Relaxed structures from a DFT study of P on N's site at the threading screw (c-type) dislocation in AlN (P63mc)

They can include metastable forms and reference structures, such as a clean host or a free molecule. Learned potentials proposed many of the starting structures, and made any amorphous part.

The host after the guest has left (336 Al and 336 N atoms), relaxed in r2SCAN:
672
Lattice="17.0646 -18.8737 2.4891 20.2065 18.8737 -2.4891 0 0 9.9566" pbc="T T T"
N 26.642 11.684 -1.456
N 15.858 14.322 -1.355
N 17.381 11.67 -1.342
N 23.549 11.703 -1.266
N 20.457 11.699 -1.228
N 18.914 14.409 -1.143
N 22.008 14.411 -1.09
Al 14.23 9.881 -1.002
Al 26.664 9.879 -0.915
N 20.453 17.116 -0.863
Al 15.796 7.22 -0.807
Al 25.095 7.205 -0.771
Al 17.35 9.884 -0.764
Al 15.805 12.538 -0.834
Al 20.447 9.896 -0.664
Al 23.553 9.9 -0.714
Al 25.118 12.582 -0.71
Al 18.892 7.194 -0.634
Al 21.995 7.201 -0.617
Al 18.899 12.591 -0.649
Al 22.006 12.593 -0.605
Al 17.343 15.283 -0.574
Al 17.341 4.505 -0.529
Al 23.556 4.506 -0.481
Al 20.443 4.504 -0.428
Al 20.455 15.287 -0.441
Al 18.909 1.812 -0.186
Al 22.03 1.814 -0.149
Al 25.172 1.824 -0.102
N 4.916 4.516 -0.131
Al 1.806 0.891 0.029
Al 32.823 0.894 0.048
Al 35.972 0.884 0.036
Al 17.326 -0.878 0.131
Al 4.899 0.888 0.054
N 26.943 0.905 0.073
N 32.797 4.479 0.065
N 7.98 4.622 0.092
Al 14.131 -0.926 0.212
Al 20.451 -0.872 0.156
Al 7.939 0.932 0.231
N 9.334 2.081 0.162
Al 23.574 -0.859 0.266
N 28.104 -2.073 0.41
N 9.595 7.212 0.421
Al 15.775 -3.582 0.506
Al 6.452 3.601 0.463
N 29.627 4.392 0.541
Al 26.675 -0.981 0.607
N 11.156 4.507 0.598
N 11.151 9.893 0.584
N 29.791 -4.524 0.747
Al 25.095 -3.575 0.672
Al 11.058 1.497 0.671
Al 31.28 3.484 0.706
Al 12.673 -3.538 0.815
Al 7.975 6.352 0.815
N 12.704 7.204 0.781
N 28.163 7.171 0.799
Al 9.444 3.773 0.88
N 14.256 9.891 0.899
Al 26.609 -6.33 0.976
N 7.981 -4.487 1.024
Al 29.758 -1.421 1.022
N 12.869 1.959 1.049
N 26.627 9.875 0.983
Al 11.13 -6.295 1.147
Al 28.122 -3.752 1.128
N 31.512 -1.964 1.057
N 26.539 4.492 1.068
N 14.275 4.553 1.117
N 15.81 7.208 1.094
N 25.057 7.201 1.123
N 17.358 9.895 1.134
N 15.814 12.584 1.062
N 9.569 -1.74 1.194
Al 29.741 6.217 1.158
Al 11.113 6.304 1.184
N 20.441 9.903 1.236
N 23.531 9.906 1.186
N 25.091 12.599 1.192
Al 9.564 -9.003 1.265
Al 29.747 -6.319 1.322
N 4.903 -4.471 1.309
N 27.666 1.592 1.324
N 18.89 7.186 1.265
N 21.974 7.198 1.283
Al 12.669 8.996 1.345
N 18.904 12.611 1.251
N 21.996 12.61 1.295
N 17.359 15.318 1.322
Al 28.061 3.504 1.418
N 17.335 4.474 1.37
N 23.498 4.498 1.417
Al 28.214 8.962 1.405
Al 8.016 -6.304 1.514
Al 9.569 -3.622 1.483
N 6.434 -1.771 1.496
N 34.411 -1.738 1.53
N 20.422 4.48 1.472
Al 14.23 11.68 1.492
N 20.455 15.312 1.458
Al 31.347 -3.698 1.619
N 3.352 -1.763 1.623
N 15.764 1.746 1.606
Al 12.698 3.677 1.571
Al 14.23 6.342 1.594
Al 26.635 6.293 1.579
Al 15.786 9.003 1.634
Al 26.652 11.649 1.626
N 18.867 1.77 1.715
Al 25.096 8.991 1.687
Al 17.346 11.685 1.738
Al 15.793 14.37 1.713
N 21.94 1.775 1.752
N 24.906 1.804 1.761
Al 17.327 6.297 1.832
Al 18.89 8.992 1.801
Al 21.992 9.002 1.824
Al 20.445 11.695 1.849
Al 23.552 11.692 1.812
Al 6.471 -3.608 1.882
N 1.8 0.933 1.93
N 35.948 0.94 1.931
Al 15.765 3.605 1.939
Al 20.432 6.301 1.93
Al 23.532 6.315 1.864
Al 18.891 14.391 1.933
Al 3.36 -3.594 2.034
N 17.311 -0.93 2.027
N 4.902 0.936 1.959
N 32.724 1.009 1.981
Al 25.044 3.636 2.025
Al 22.003 14.387 1.987
N 14.102 -0.978 2.134
N 20.439 -0.918 2.058
Al 32.811 -0.899 2.13
Al 29.138 0.571 2.077
N 7.942 0.942 2.094
Al 18.871 3.605 2.111
Al 21.969 3.612 2.139
Al 7.89 -0.886 2.197
N 23.564 -0.913 2.176
Al 10.684 -0.734 2.182
Al 14.131 0.944 2.206
Al 20.445 17.077 2.214
N 15.742 -14.369 2.332
N 18.869 -14.367 2.282
N 18.88 -3.605 2.303
Al 1.8 -0.901 2.319
Al 4.896 -0.906 2.297
Al 35.958 -0.898 2.291
N 15.758 -3.62 2.402
N 21.998 -3.598 2.365
Al 17.309 0.91 2.372
Al 20.406 0.919 2.438
N 10.962 0.984 2.421
N 6.471 3.627 2.369
N 17.312 -11.683 2.47
N 20.427 -11.669 2.469
N 18.875 -8.982 2.516
N 17.321 -6.297 2.5
N 20.436 -6.282 2.478
N 26.656 -1.007 2.451
Al 26.313 0.826 2.454
Al 23.442 0.934 2.513
N 14.185 -11.688 2.618
N 23.523 -11.636 2.611
N 15.761 -9.005 2.603
N 21.983 -8.964 2.576
N 23.549 -6.285 2.609
N 25.103 -3.611 2.581
Al 3.353 1.789 2.629
Al 34.384 1.789 2.642
N 31.272 3.671 2.619
N 14.206 -6.346 2.675
N 12.643 -3.687 2.722
Al 15.748 -1.77 2.749
Al 18.878 -1.777 2.716
Al 6.434 1.789 2.75
N 9.55 3.696 2.738
N 8.021 6.332 2.715
Al 17.313 -15.287 2.801
Al 20.42 -15.288 2.815
N 12.629 -9.008 2.836
N 25.1 -8.982 2.776
Al 21.992 -1.772 2.785
Al 14.201 -15.293 2.91
N 11.044 -11.714 2.905
N 26.651 -6.311 2.877
N 29.73 -1.136 2.888
Al 4.906 4.492 2.945
Al 18.873 -12.591 2.996
N 11.082 -6.31 3.048
Al 17.333 -4.478 2.988
Al 20.435 -4.468 2.97
N 28.187 -3.675 3.018
Al 25.089 -1.798 3.019
Al 9.492 1.848 3.032
Al 15.765 -12.595 3.065
Al 21.968 -12.58 3.069
Al 17.331 -9.897 3.118
Al 20.426 -9.88 3.109
Al 18.884 -7.179 3.085
Al 21.977 -7.168 3.143
Al 23.53 -4.476 3.108
Al 32.871 4.522 3.11
N 11.153 6.28 3.085
N 29.715 6.294 3.054
Al 23.512 -9.863 3.247
N 9.524 -9.002 3.162
Al 15.79 -7.21 3.181
N 29.778 -6.299 3.221
Al 14.246 -4.546 3.172
Al 31.306 1.931 3.169
Al 7.975 4.525 3.223
N 12.701 8.977 3.245
Al 12.648 -12.607 3.273
Al 14.22 -9.902 3.273
Al 25.069 -7.191 3.345
Al 12.735 -1.965 3.315
N 28.006 3.722 3.309
N 28.185 8.989 3.306
Al 12.674 -7.217 3.444
N 7.956 -6.333 3.414
Al 26.596 -4.522 3.427
N 9.428 -3.727 3.354
N 14.258 11.677 3.391
Al 26.628 -9.875 3.509
N 31.335 -3.592 3.506
Al 28.179 -1.852 3.457
N 12.667 3.52 3.47
N 14.243 6.273 3.489
N 26.587 6.353 3.476
Al 9.561 7.197 3.491
N 15.803 8.978 3.532
N 26.634 11.674 3.527
Al 11.106 -9.925 3.556
Al 28.183 -7.191 3.646
Al 11.103 -4.521 3.643
N 29.542 1.432 3.607
Al 29.694 4.495 3.565
N 25.07 9.009 3.586
N 17.368 11.678 3.635
N 15.843 14.366 3.6
Al 11.07 4.496 3.695
N 17.341 6.27 3.731
N 18.901 8.979 3.7
N 21.988 8.996 3.725
Al 11.118 9.891 3.663
N 20.454 11.699 3.75
N 23.545 11.709 3.712
Al 9.564 -7.221 3.794
Al 29.733 -4.517 3.826
N 6.432 -3.575 3.791
N 10.973 -1.384 3.785
N 15.783 3.562 3.83
N 20.434 6.281 3.83
N 23.516 6.298 3.765
N 18.914 14.402 3.835
N 3.343 -3.567 3.934
N 25.036 3.611 3.916
Al 12.657 7.192 3.87
Al 28.207 7.2 3.873
N 22.01 14.412 3.888
N 7.913 -0.87 4.045
N 32.822 -0.827 4.032
N 18.879 3.576 4.01
N 21.969 3.584 4.04
Al 14.223 9.884 3.978
Al 7.969 -4.598 4.137
Al 31.165 -1.777 4.146
N 14.127 0.864 4.122
Al 26.658 9.879 4.065
Al 15.793 12.566 4.13
N 20.466 17.111 4.114
Al 9.293 -2.059 4.184
N 1.798 -0.871 4.218
N 4.886 -0.872 4.197
N 35.96 -0.866 4.186
Al 27.904 2.079 4.161
Al 14.193 4.487 4.17
Al 26.584 4.62 4.17
Al 15.77 7.192 4.171
Al 25.078 7.235 4.206
Al 17.337 9.883 4.211
N 17.312 0.878 4.266
N 20.43 0.892 4.34
N 26.495 0.896 4.273
Al 12.462 1.767 4.285
Al 18.877 7.194 4.342
Al 20.44 9.897 4.314
Al 23.545 9.909 4.265
Al 18.896 12.587 4.329
Al 25.117 12.587 4.268
Al 4.902 -4.5 4.387
N 23.51 0.908 4.41
Al 17.308 4.497 4.446
Al 21.982 7.211 4.362
Al 22.003 12.595 4.374
Al 17.347 15.273 4.406
N 3.389 1.818 4.529
N 34.472 1.847 4.531
Al 20.422 4.509 4.547
Al 23.519 4.533 4.496
Al 20.457 15.284 4.536
Al 6.435 -1.807 4.63
N 15.818 -1.823 4.646
N 18.911 -1.802 4.616
Al 34.366 -1.792 4.58
Al 15.708 1.803 4.625
N 20.426 -15.253 4.716
N 17.311 -15.25 4.701
Al 3.349 -1.802 4.707
N 22.033 -1.79 4.686
N 6.525 1.814 4.651
N 14.189 -15.237 4.804
Al 18.859 1.814 4.79
Al 25.056 1.873 4.824
N 4.943 4.508 4.848
N 18.879 -12.568 4.897
N 17.345 -4.501 4.888
N 20.461 -4.482 4.872
N 25.186 -1.761 4.924
Al 21.964 1.836 4.862
N 9.71 1.859 4.89
N 15.76 -12.566 4.965
N 21.987 -12.561 4.971
N 17.333 -9.889 5.018
N 20.442 -9.871 5.011
N 18.895 -7.184 4.986
N 22.007 -7.169 5.045
N 23.584 -4.471 5.013
Al 1.827 0.893 5.006
Al 4.94 0.885 5.043
Al 36.005 0.898 4.997
N 31.557 2.072 5.02
N 32.905 4.622 5.007
Al 17.311 -17.081 5.1
N 23.544 -9.863 5.146
N 15.795 -7.226 5.079
N 14.275 -4.616 5.069
Al 17.356 -0.88 5.1
Al 20.455 -0.871 5.134
Al 32.978 0.922 5.089
N 8.061 4.52 5.114
N 12.641 -12.542 5.163
N 14.209 -9.879 5.172
N 25.111 -7.185 5.244
N 12.919 -2.075 5.151
Al 14.311 -0.928 5.237
Al 23.564 -0.845 5.248
Al 8.135 0.926 5.16
N 12.651 -7.211 5.346
N 26.674 -4.491 5.315
Al 15.764 -14.39 5.413
Al 18.872 -14.388 5.359
N 26.662 -9.882 5.407
Al 18.898 -3.57 5.383
Al 22.003 -3.557 5.448
N 28.331 -1.72 5.412
N 9.609 7.202 5.389
Al 17.329 -11.693 5.548
Al 20.426 -11.68 5.547
N 11.085 -9.896 5.456
N 28.222 -7.193 5.545
N 11.093 -4.505 5.543
Al 15.798 -3.597 5.468
Al 26.699 -0.728 5.514
Al 29.864 1.476 5.505
Al 6.479 3.584 5.458
N 29.711 4.554 5.46
Al 18.884 -8.98 5.593
Al 17.344 -6.284 5.573
Al 20.441 -6.264 5.557
Al 11.186 -1.503 5.643
N 11.18 4.502 5.589
N 11.151 9.892 5.562
Al 14.222 -11.682 5.688
Al 23.512 -11.663 5.699
Al 15.792 -9.006 5.681
Al 21.979 -8.963 5.657
N 9.538 -7.203 5.695
Al 23.543 -6.257 5.69
N 29.786 -4.502 5.717
Al 25.107 -3.535 5.675
Al 31.405 3.804 5.724
Al 14.268 -6.355 5.766
Al 9.581 3.527 5.803
Al 8.017 6.298 5.785
N 12.701 7.193 5.767
N 28.174 7.221 5.778
Al 12.67 -9.006 5.912
Al 25.08 -8.976 5.854
Al 12.802 -3.776 5.851
N 14.254 9.883 5.875
Al 11.103 -11.698 5.979
Al 26.636 -6.28 5.953
N 7.968 -4.55 6.042
Al 28.196 -3.555 6.029
N 9.377 -1.961 5.998
N 28.156 2.029 5.961
N 26.576 4.598 6.048
N 26.636 9.908 5.966
N 15.833 12.55 6.029
Al 11.129 -6.309 6.111
N 31.349 -1.801 6.104
N 14.265 4.484 6.053
N 15.804 7.188 6.066
N 25.057 7.233 6.104
N 17.36 9.878 6.109
Al 9.568 -8.999 6.238
N 12.687 1.734 6.218
Al 11.111 6.284 6.173
Al 29.766 6.307 6.152
N 18.894 7.181 6.242
N 20.444 9.9 6.215
N 23.532 9.918 6.165
N 18.91 12.602 6.231
N 25.101 12.614 6.168
Al 29.736 -6.29 6.306
N 4.902 -4.465 6.287
N 17.342 4.476 6.349
N 21.981 7.197 6.262
Al 12.669 8.988 6.322
N 22.001 12.613 6.273
N 17.373 15.302 6.314
Al 28.189 3.77 6.444
N 20.443 4.477 6.449
N 23.532 4.494 6.394
Al 28.22 8.999 6.389
N 20.466 15.31 6.436
Al 8.011 -6.342 6.516
Al 9.545 -3.684 6.513
Al 31.321 -3.633 6.526
N 34.432 -1.773 6.482
N 6.48 -1.743 6.527
N 15.824 1.775 6.53
Al 12.679 3.617 6.506
Al 14.225 6.299 6.548
Al 14.234 11.672 6.46
N 3.369 -1.76 6.608
Al 26.64 6.362 6.582
Al 15.783 8.989 6.606
Al 26.674 11.69 6.605
Al 29.853 -0.986 6.739
N 18.91 1.775 6.691
N 25.231 1.811 6.728
Al 25.099 9.019 6.67
Al 17.357 11.662 6.715
Al 15.832 14.304 6.7
N 22.037 1.786 6.758
Al 17.331 6.297 6.81
Al 23.545 6.319 6.844
Al 18.895 8.985 6.779
Al 21.998 9.003 6.803
Al 20.453 11.692 6.828
Al 23.561 11.702 6.791
Al 6.477 -3.602 6.861
N 1.836 0.932 6.907
N 4.951 0.937 6.938
N 33.038 0.927 6.945
N 36.024 0.938 6.9
Al 15.776 3.61 6.917
Al 20.44 6.3 6.909
Al 18.908 14.382 6.913
N 17.346 -17.049 6.997
Al 3.364 -3.592 7.016
N 17.359 -0.927 7.006
N 20.473 -0.91 7.034
Al 25.12 3.666 6.984
Al 22.016 14.389 6.965
Al 8.11 -0.944 7.142
N 14.307 -0.945 7.104
N 23.604 -0.879 7.138
Al 32.899 -0.902 7.104
N 8.156 0.981 7.079
Al 18.888 3.608 7.088
Al 22.001 3.622 7.132
Al 11.588 0.7 7.194
N 30.096 0.797 7.202
Al 14.374 0.881 7.221
Al 20.466 17.077 7.191
N 15.771 -14.356 7.314
N 18.887 -14.365 7.261
N 18.9 -3.6 7.283
N 22.019 -3.577 7.346
Al 1.816 -0.901 7.297
Al 4.933 -0.904 7.281
Al 35.976 -0.902 7.256
Al 17.364 0.915 7.348
N 17.327 -11.676 7.448
N 20.442 -11.67 7.449
N 15.783 -3.621 7.375
N 11.272 -1.016 7.416
Al 20.472 0.925 7.415
Al 27.055 1.349 7.378
N 6.495 3.624 7.353
N 18.885 -8.979 7.495
N 17.334 -6.296 7.475
N 20.448 -6.278 7.457
N 26.803 -0.641 7.504
Al 23.645 0.969 7.459
N 23.549 -11.664 7.596
N 14.218 -11.642 7.59
N 15.775 -8.99 7.582
N 21.997 -8.965 7.557
N 23.566 -6.259 7.59
N 25.149 -3.524 7.566
Al 3.385 1.789 7.604
N 31.306 3.697 7.577
N 14.226 -6.329 7.667
N 12.7 -3.704 7.711
Al 18.913 -1.77 7.698
Al 6.51 1.772 7.685
Al 34.506 1.788 7.658
Al 31.54 1.854 7.668
N 9.61 3.682 7.708
N 8.035 6.341 7.676
Al 17.332 -15.284 7.781
Al 20.438 -15.289 7.794
N 12.641 -8.985 7.814
N 25.106 -8.982 7.752
N 26.658 -6.302 7.846
Al 15.822 -1.786 7.77
Al 22.034 -1.745 7.762
Al 14.227 -15.269 7.881
N 11.076 -11.662 7.888
Al 20.455 -4.461 7.948
N 28.213 -3.639 7.915
Al 25.175 -1.651 7.943
Al 4.918 4.485 7.926
Al 15.78 -12.581 8.039
Al 18.884 -12.589 7.975
N 11.088 -6.281 8.013
Al 17.35 -4.48 7.963
Al 12.763 -1.861 8.027
Al 21.982 -12.588 8.051
Al 17.34 -9.89 8.098
Al 20.436 -9.879 8.088
N 9.532 -8.969 8.141
Al 18.894 -7.176 8.063
Al 21.993 -7.16 8.12
Al 23.564 -4.434 8.081
Al 32.877 4.509 8.127
N 29.71 6.236 8.059
N 11.158 6.302 8.075
Al 23.527 -9.878 8.223
Al 15.803 -7.2 8.167
N 29.772 -6.295 8.206
Al 14.276 -4.528 8.199
Al 8.004 4.539 8.152
N 12.707 8.986 8.222
Al 12.698 -12.528 8.263
Al 14.236 -9.874 8.254
Al 25.078 -7.186 8.318
Al 9.527 1.958 8.287
N 28.051 3.55 8.28
N 28.185 8.972 8.288
Al 12.681 -7.197 8.418
N 7.996 -6.27 8.412
Al 26.626 -4.505 8.363
N 31.406 -3.704 8.419
N 9.579 -3.529 8.411
N 12.821 3.721 8.375
N 14.285 6.327 8.449
N 14.27 11.666 8.362
Al 11.117 -9.887 8.539
Al 26.631 -9.885 8.484
Al 28.143 -1.906 8.533
N 26.601 6.292 8.476
Al 9.563 7.199 8.474
N 15.818 8.992 8.507
Al 28.182 -7.191 8.625
Al 11.174 -4.503 8.642
N 29.871 -1.273 8.62
Al 29.686 4.39 8.594
N 25.08 8.995 8.567
Al 11.118 9.883 8.641
Al 11.144 4.513 8.656
N 17.356 6.278 8.712
N 23.528 6.278 8.741
N 18.91 8.977 8.679
N 21.995 8.99 8.703
Al 9.582 -7.192 8.787
Al 29.753 -4.506 8.79
N 6.462 -3.558 8.752
N 11.287 1.363 8.783
N 15.816 3.575 8.827
N 20.446 6.276 8.808
Al 12.675 7.205 8.837
N 3.36 -3.565 8.915
N 25.062 3.546 8.883
Al 28.208 7.17 8.86
N 32.924 -0.868 8.983
N 18.904 3.575 8.986
N 21.992 3.579 9.026
Al 8.048 -4.487 9.098
N 8.121 -0.864 9.056
N 14.351 0.864 9.067
Al 26.659 4.491 9.133
Al 31.494 -2.01 9.171
Al 9.784 -1.766 9.207
N 1.819 -0.872 9.196
N 4.939 -0.871 9.174
N 35.988 -0.869 9.158
Al 29.886 0.566 9.181
N 17.377 0.879 9.246
Al 12.964 2.05 9.194
Al 14.276 4.593 9.17
N 20.474 0.886 9.31
Al 4.931 -4.486 9.364
N 23.624 0.888 9.352
Al 6.538 -1.799 9.549
N 3.358 1.819 9.503
N 18.894 -1.798 9.599
Al 34.425 -1.798 9.583
N 6.444 1.831 9.58
N 31.275 1.793 9.558
N 34.404 1.812 9.56
N 20.441 -15.253 9.693
N 17.326 -15.25 9.683
Al 3.381 -1.799 9.678
N 15.747 -1.808 9.672
N 22.031 -1.784 9.666
Al 15.819 1.808 9.667
N 14.207 -15.246 9.788
N 20.451 -4.479 9.849
N 25.154 -1.788 9.843
N 15.763 -12.561 9.941
N 18.881 -12.565 9.875
N 17.324 -4.493 9.866
N 12.569 -1.863 9.883
N 21.991 -12.567 9.951
N 17.326 -9.879 9.998
N 20.438 -9.871 9.988
N 18.885 -7.179 9.965
N 21.998 -7.171 10.02
N 23.569 -4.48 9.981
Al 17.352 -17.083 10.082
N 23.539 -9.87 10.12
N 15.771 -7.196 10.065
N 14.2 -4.521 10.09
N 12.652 -12.551 10.164
N 14.205 -9.875 10.154
N 25.093 -7.21 10.217
Al 18.882 -14.386 10.338
N 12.636 -7.205 10.317
N 26.635 -4.578 10.266
Al 15.774 -14.382 10.387
N 11.078 -9.906 10.439
N 26.66 -9.883 10.386
Al 18.886 -3.569 10.359
Al 21.996 -3.56 10.42
Al 17.328 -11.687 10.526
Al 20.428 -11.681 10.525
N 28.218 -7.205 10.527
Al 20.434 -6.264 10.533
N 11.074 -4.507 10.536
Al 18.881 -8.976 10.572
Al 21.976 -8.966 10.631
Al 17.333 -6.276 10.556
Al 14.226 -11.68 10.677
Al 23.517 -11.667 10.668
Al 15.781 -8.99 10.661
N 9.54 -7.2 10.684
Al 14.227 -6.304 10.74
Al 23.534 -6.267 10.662
Al 25.071 -8.991 10.831
Al 12.664 -9.002 10.892
Al 11.094 -11.718 10.965
N 17.315 -17.056 11.983
